According to r2SCAN, LaAgBi2 (P4/nmm) has a DOS within ~0.2 eV of E$_{F}$ of 0.297 states/eV per atom.